Task: estimate the PBEsol result for N substituting for Ge (next to 2 Ge and 2 Si) in Sn2SiGe3 (Pmm2) (1 in 12).
Answer: mean density of states in a window of roughly ±0.4 eV centred on EF 0.226 states/eV per atom

Q: What does PBEsol give for CdHg2STe2 (Imm2)?
A: The mean atomic volume is 31 Å^3/atom.

Q: What does PBEsol give for an AlW(101) slab (No. 129) (11.3 Å film)?
A: The WF is 4.1 eV.

Task: estimate the vdW-DF-cx result for Zr2Pt2TeS2Se5 (Pm) (remark: doubtful: it includes the strain energy of another functional's geometry).
Answer: formation enthalpy -0.9 eV atom⁻¹

Q: What does r2SCAN give for GaNb₂Zn₃ (No. 166)?
A: The unit-cell edge length a is 4.979 Å and the unit-cell parameter c is 12.46 Å.

Q: What does rMS-RPBEl give for a chromium diarsenide(110) slab (No. 36) (8.8 Å film)?
A: The maximum spin magnetic moment on a single atom is 3.261 μ_B.

Q: What does PBEsol give for BiO₆Pb₂Sc (No. 148) (remark: doubtful)?
A: The hole effective mass (harmonic mean over directions) is 1.452 m_0.

Task: estimate the HSE06 result for a substitutional iron impurity at the platinum site in NbPtSi (No. 62) (1 in 8).
Answer: mean density of states in a window of roughly ±0.4 eV centred on EF 0.372 states/eV per atom

Q: What does PBEsol give for a (010)-oriented film of Au₄CuGa (about 11 Å thick ({001} on the underlying tetragonal axes), with Pd for the outermost Au)?
A: The mean NN distance is 2.551 Å, the thickness d from the bottommost to the topmost atom is 8.351 Å and the distance from a substituted site to the nearest host atom in the film is 2.476 Å.

Q: What does BEEF-vdW give for GeS₂SnTe₂ (No. 12)?
A: The mean density of states in a window of roughly ±0.4 eV centred on EF is 0.432 states/eV per atom.

Q: What does HISS+SOC give for AgCuLa₂ (No. 31)?
A: The mean density of states in a window of roughly ±0.2 eV centred on EF is 0.506 states/eV per atom.

Task: estimate the HSE06 result for a substitutional lanthanum impurity at the barium site in Ba₂In₃MgPd₄ (No. 21) (1 in 6).
Answer: substitution energy -0.4 eV